Calculated properties

| compound | symmetry | system | method | remark | result |
|---|---|---|---|---|---|
| Sn3TaS4Se4 | Pm, No. 6 | - | r2SCAN+D3(BJ) | - | density of states within about 0.4 eV of the Fermi level 0.233 states/eV per atom |
| NiFe3 | Pm-3n, No. 223 | Ni-site Pt, 25% Pt doping | SCAN | - | density of states within about 0.4 eV of the Fermi level 0.619 states/eV per atom; spin polarisation near the Fermi level -55.65 %; net spin moment of the cell 36.36 μB; largest spin moment on one atom 2.853 μB |
| W2NbS3Te3 | Cm, No. 8 | - | HSE06 | - | density of states within about 0.4 eV of the Fermi level 0.249 states/eV per atom |
| Ru6MgAs4 | P-6m2, No. 187 | - | HSE06 | - | density of states within about 0.4 eV of the Fermi level 0.366 states/eV per atom |
| Y4PtGa3 | P1 | neutral Pt interstitial, 32-atom cell | HSE06 | - | density of states within about 0.4 eV of the Fermi level 0.566 states/eV per atom |
| Al6NiRu3 | Amm2, No. 38 | neutral Al vacancy (site 1 of 6), calculated in a cell of 30 atoms | r2SCAN | doubtful: the average over energy may be far from the value at the Fermi level itself, and can even change the other way | density of states within about 0.4 eV of the Fermi level 0.323 states/eV per atom |
| kotulskite (PdTe) | - | Pd-site W, substituted fraction x = 1/16 | PBEsol | - | density of states within about 0.4 eV of the Fermi level 0.580 states/eV per atom |
| GaCuPdY3Mg3 | P3, No. 143 | neutral antisite Ga on the Mg sublattice, calculated in a cell of 27 atoms | PBEsol | - | density of states within about 0.4 eV of the Fermi level 0.698 states/eV per atom |